{"compound": "α-quartz SiO2", "space_group": "P3221", "system": "Sn on Si's site next to interstitial H, net spin 0 μB at charge +1 and 1 μB at charge 0", "method": "r2SCAN meta-GGA", "configuration-coordinate difference ΔQ between the q = +1 and q = 0 equilibrium geometries [amu^½ Å]": 7.70, "largest single-atom relaxation between charge states +1 and 0 [Å]": 0.56}
{"compound": "NH3-assisted hydrolysis of the Ge–Ge bond in the germanium cluster model GeH2(OH)-GeH3 in aqueous solution", "system": "associative pathway, 3 additional explicit waters, etchant concentration 1 mol/L", "method": "LC-ωPBE-D3(BJ)/SMD//B3LYP-D4", "remark": "this method missed its lab check; in ωB97M-V/SMD it lies below a neighboring minimum, so is no barrier from that side", "G_rel of the Ge–O bond-forming, H-transfer transition state TS1 (25 °C, zero at separated reactants) [kJ mol⁻¹]": 45.8}
{"compound": "solid Cu(C10H12NO)2 (C10H12NO has SMILES CC(C)N=c1cccccc1[O-])", "system": "molecular crystal, space group P41212, 4 formula units per primitive cell", "method": "r2SCAN-D4//rev-vdW-DF2", "remark": "the same calculation in rev-vdW-DF2 missed its lab check on differences between like compounds; melting and decomposition are ignored; this method overstates metal-organics' vapor pressures, on average over tenfold", "decimal logarithm of the saturated vapour pressure in Pa at 25 °C": -6.7, "decimal logarithm of the saturated vapour pressure in Pa at 150 °C": 0.6, "decimal logarithm of the saturated vapour pressure in Pa at 200 °C": 2.4, "decimal logarithm of the saturated vapour pressure in Pa at 250 °C": 3.9, "temperature giving 1 Torr saturation vapor pressure over the solid [K]": 464}
{"compound": "splitting of Mo(CO)2(NO)* into co-products Mo(CO)2* and NO* on the (110) face of molybdenum", "method": "rev-vdW-DF2", "remark": "this method missed its lab check; the barrier may be far too high, as the path may not begin at the reactant's lowest pose; no saddle, as the path falls straight to the products", "peak energy of the proposed reaction pathway with respect to the adsorbed reactant [eV]": 0.65}
{"compound": "a single Fe adatom at an A step (with a square microfacet) of Co(0001)", "method": "transition-state theory on r2SCAN+rVV10 with RPBE's prefactor", "remark": "this method missed its lab check on barriers; only a scale, as the barrier is under 3 kT", "hopping rate per path along the step edge, at its foot, at 400 °C [s⁻¹]": 2.1e+11}
{"compound": "sinoite (disilicon dinitride oxide)", "system": "Si monovacancy, ground-state structure at each charge state q", "method": "r2SCAN meta-GGA", "remark": "not checked against measurements", "lowest eigenvalue of the elastic dipole tensor in charge state 0 (positive for lattice expansion) [eV]": -27.1, "P2 (q = 0), elastic dipole tensor eigenvalue with P1 ≤ P2 ≤ P3 (positive for expansion) [eV]": -4.7, "maximum eigenvalue of the elastic dipole tensor Pij for q = 0 (positive = expansive) [eV]": 10.2}
{"compound": "monoclinic HfO2", "space_group": "P21/c", "system": "In on Hf's site next to S on O's site, charge 0, spin 1/2, on the O site with 3 Hf at a mean 2.08 Å, about C1 symmetry, nucleus: O with 3 Hf at 2.08 to 2.14 Å, 2.99 Å from the atom with the most spin", "method": "HSE06 hybrid DFT", "remark": "this charge is never the stable one", "PAW-sphere p spin population of the atom [electrons]": 0.020}
{"compound": "I-terminated Si(100)-(2×1), one I per dimer atom", "system": "etch step (*Si)2(*SiI)SiI + F(g) → (*Si)2SiIF + *SiI• (F• breaking the Si-Si dimer bond), surface area of 1.18 nm² per cell", "method": "rev-vdW-DF2//r2SCAN+rVV10", "remark": "not checked against measurements; includes the strain of a crowded layer", "energy of reaction, separated reactants to product [eV]": -3.38}